DFT results

At the rev-vdW-DF2 level, single-layer SnS2 stacked on single-layer GaS in the parallel AbbA BcA arrangement (registry given bottom first, anions in caps, strained to a shared lattice constant a) (remark: not checked against measurements) shows a potential step ΔV (upper minus lower vacuum) of -66.4 mV, a rigid-layer shear mode frequency of 17.1 cm-1 and an ω_LBM (rigid layers) of 32.1 cm-1.

According to HSE06-D3(BJ) on r2SCAN+rVV10 geometries, a 5-layer stack of BN in Ab Ca Ab Ba Ac stacking (sites lettered from the bottom, anions in capitals) (remark: not checked against measurements) has a potential step ΔV (upper minus lower vacuum) of 118.8 mV and an out-of-plane 2D polarisation (positive upwards) of 1.052 pC/m.

At the HSE06-D3(BJ) on r2SCAN+rVV10 geometries level, an antiparallel bilayer of PtSe2 on GaSe midway between AbbA BaC and AbbA CbA stacking (registry given bottom first, anions in caps, strained to a shared lattice constant a) (remark: not checked against measurements) shows a potential step ΔV (upper minus lower vacuum) of -105.9 mV.

According to HSE06-D3(BJ) on r2SCAN+rVV10 geometries, a parallel bilayer of GaSe-type AlS on H-MoTe2 in AbA CaaC stacking (registry given bottom first, anions in caps, strained to a shared lattice constant a) (remark: not checked against measurements) has a potential step ΔV (upper minus lower vacuum) of 62.0 mV.